DFT results

With r2SCAN, we obtain for Cs2Ag2HfSe3S (P1) an electron effective mass m* of 0.36 m_0.
With r2SCAN, we obtain for Th4N4BrCl3 (I4mm) an electron effective mass m* of 0.71 m_0.
With r2SCAN, we obtain for Zn$_2$SrBaO$_2$S$_2$ (No. 156) an electron effective mass m* of 0.27 m_0.
With PBEsol, we obtain for InLiRbCsH$_6$ (No. 156) an electron effective mass m* of 0.44 m_0.
Calculations on WZn$_2$MgN$_4$ (No. 121) with SOGGA11 (remark: doubtful) yield an electron effective mass m* of 0.68 m_0.
Calculations on As$_4$O$_2$Se$_3$S (No. 1) with PBEsol+D3(BJ) (remark: doubtful: this method may have relaxed the cell to another structure than the given one) yield an electron effective mass m* of 0.15 m_0.
With HSE06, we obtain for Be$_2$Ge$_2$P$_3$As (No. 5) an electron effective mass m* of 0.35 m_0.
Calculations on PtRbO$_6$Cl (No. 149) with TASK yield an electron effective mass m* of 2.68 m_0.
Calculations on AgBaAsO$_4$ (No. 63) with N12 yield an electron effective mass m* of 0.39 m_0.
Calculations on InScTe$_3$ (No. 11) with r2SCAN+D3(BJ)+SOC yield an electron effective mass m* of 0.55 m_0.
With PBEsol, we obtain for Tl$_2$YLaS$_4$ (No. 10) an electron effective mass m* of 1.28 m_0.
With TASK, we obtain for LiNaKSb (No. 160) an electron effective mass m* of 0.30 m_0.
With PBEsol, we obtain for Bi$_2$Mg$_2$Ba$_2$O (No. 194) an electron effective mass m* of 0.25 m_0.
Calculations on GeSc4STe6 (P-3m1) with HSE06 yield an electron effective mass m* of 0.71 m_0.
With TASK, we obtain for Ca$_2$LiPSe (No. 123) (remark: doubtful) an electron effective mass m* of 0.47 m_0.
With r2SCAN, we obtain for TiAg$_2$Fr$_2$Te$_4$ (No. 21) an electron effective mass m* of 0.93 m_0.
With BLYP, we obtain for CdPb$_4$S$_5$ (No. 87) (remark: doubtful) an electron effective mass m* of 0.27 m_0.
Calculations on CsRbCu4V2S8 (Pm) with r2SCAN+rVV10+SOC yield an electron effective mass m* of 3.45 m_0.
Calculations on Zn$_3$HgMg$_2$Te$_6$ (No. 156) with PBEsol yield an electron effective mass m* of 0.08 m_0.
Calculations on AsB3O6 (C2) with r2SCAN yield an electron effective mass m* of 1.25 m_0.
Calculations on AuMgKSe$_2$ (No. 13) with r2SCAN+D3(BJ) yield an electron effective mass m* of 0.36 m_0.
Calculations on TaInF$_6$ (No. 148) with PBEsol (remark: doubtful) yield an electron effective mass m* of 2.85 m_0.
Calculations on CdLi$_2$SiSe$_3$Te (No. 8) with PBEsol yield an electron effective mass m* of 0.18 m_0.
Calculations on V$_2$RbCsN$_4$ (No. 216) with mBJ yield an electron effective mass m* of 0.32 m_0.
With HSE06, we obtain for Zn$_2$Cd$_2$Mg$_2$SeS$_5$ (No. 1) an electron effective mass m* of 0.21 m_0.
Calculations on ZnCdSi$_2$P$_4$ (No. 82) with r2SCAN+D3(BJ) yield an electron effective mass m* of 0.42 m_0.
Calculations on Zn$_4$MgTe$_4$Se (No. 82) with LDA yield an electron effective mass m* of 0.09 m_0.
Calculations on SrAs$_2$Se$_2$S$_2$ (No. 1) with MS-PBEl yield an electron effective mass m* of 0.40 m_0.
With LDA, we obtain for SnCaTe$_2$ (No. 123) an electron effective mass m* of 0.11 m_0.
With SG4, we obtain for Sr$_2$BaSiO$_5$ (No. 69) an electron effective mass m* of 0.41 m_0.
With r2SCAN, we obtain for In$_3$AlS$_2$Se$_4$ (No. 1) an electron effective mass m* of 0.21 m_0.
Calculations on WPbBaO$_6$ (No. 149) with PBEsol yield an electron effective mass m* of 0.45 m_0.